Simulation summary

tetragonal magnesium bismuth oxide Mg4Bi2O (I4/mmm)
functional: HSEsol
volume per atom: 19.8 Å3/atom

rhombohedral sodium rhodium fluoride NaRhF6 (R-3), -2.4% biaxial strain in the (0001) plane, other dimensions held
functional: DFT-PBEsol
remark: without LO-TO splitting
highest Γ-point phonon frequency: 642 cm⁻¹

InGaAl2O6 (R-3)
functional: DFT-PBEsol
frequency of the lowest Γ-point optical mode (negative values denote imaginary frequencies): 119.7 cm⁻¹
relative permittivity εr (electronic contribution, averaged over directions): 3.767
average lattice thermal conductivity at 300 K: 9.194 W/(m·K)
lattice contribution to the thermal conductivity normal to the c axis at 300 K: 10.20 W/(m·K)
lattice thermal conductivity κL along c at 300 K: 7.184 W/(m·K)
lattice thermal conductivity (κxx + κyy + κzz)/3 at 300 K with one isotope per element: 9.213 W/(m·K)

orthorhombic barium aluminum silicide Ba2AlSi (Amm2)
functional: PBEsol+D3(BJ)
mean density of states in a window of roughly ±0.2 eV centred on EF: 0.846 states/eV per atom
mean magnitude of the group velocity on the Fermi surface: 2.225 10⁵ m/s

orthorhombic MgLi2SiSe4 (Pmn21)
functional: DFT-PBEsol
incompressibility: 36 GPa

rhombohedral ordered Sn0.25Ge0.125Si0.625 (R3m)
functional: DFT-PBEsol
incompressibility: 71 GPa

Ta4CN (C2/m)
functional: revTPSS
mean density of states in a window of roughly ±0.2 eV centred on EF: 0.377 states/eV per atom

tetragonal SrCu2GeSi (I4mm), on the lattice of SrAg2GeSi
functional: HISS
calculated VBM–CBM gap: 0.00 eV

trigonal K-Pb-Sn-Bi compound K2PbSnBi2 (P3m1)
functional: PET-OMat-S (machine-learned potential)
remark: without LO-TO splitting
highest Γ-point phonon frequency: 133 cm⁻¹

tetragonal Ag-Cu-Zn compound AgCuZn2 (I-4m2)
functional: SCAN
mean density of states in a window of roughly ±0.2 eV centred on EF: 0.224 states/eV per atom
mean magnitude of the group velocity on the Fermi surface: 12.64 10⁵ m/s

monoclinic ordered LiAlSe1.5Te0.5 (C2)
functional: rMGGAC
conduction-band effective mass: 0.40 m_0

tetragonal Sc-Hf-Cu compound Sc4HfCu (P4/mmm)
functional: hybrid DFT (HSE06)
calculated VBM–CBM gap: 0.00 eV